tetragonal TaAs(101) on orthorhombic SiSe2(010) / r2SCAN+rVV10 with HSE06 band edges (remark: this method failed a lab check: a barrier's change between two metals on one substrate) / ΦBn 0.565 eV / ΦBp 2.09 eV
body-centered cubic Nb(110) on orthorhombic Ca2Ga2O5(110) / r2SCAN+rVV10 with HSE06 band edges (remark: this method failed a lab check: a barrier's change between two metals on one substrate) / ΦBn 0.420 eV / ΦBp 3.58 eV
face-centered cubic Rh(111) on orthorhombic InS(010), fit 2 / r2SCAN+rVV10 with HSE06 band edges (remark: this method failed a lab check: a barrier's change between two metals on one substrate) / ΦBn 0.375 eV / ΦBp 1.51 eV
Cu3Au-type VIr3(100) on cubic SrTiO3(100) / r2SCAN+rVV10 with HSE06 band edges (remark: this method failed a lab check: a barrier's change between two metals on one substrate) / ΦBn 0.483 eV / ΦBp 2.85 eV
PtSi on CdTe(001) / r2SCAN with HSE06 band edges (remark: this method failed a lab check: a barrier's change between two contacts on one III–V crystal; this method failed a lab check: a barrier's change between two nitrides or other such compounds on Si or Ge) / ΦBn 0.528 eV / ΦBp 0.715 eV
single-layer MoSSe (Se side down)/Rh(111) / r2SCAN+rVV10 with HSE06 band edges (remark: this method failed a lab check: a barrier's change between two contacts, against spectra) / ΦBn 1.04 eV / ΦBp 0.909 eV
pyrite CoS2(100) on tetragonal Cu2CdSnS4(001) / r2SCAN+rVV10 with HSE06 band edges (remark: this method failed a lab check: a barrier's change between two metals on one substrate) / ΦBn 0.396 eV / ΦBp 0.674 eV
single-layer PtSe2/NiSi2(110) / r2SCAN+rVV10 with HSE06 band edges (remark: this method failed a lab check: a barrier's change between two contacts, against spectra) / ΦBn 0.792 eV / ΦBp 0.949 eV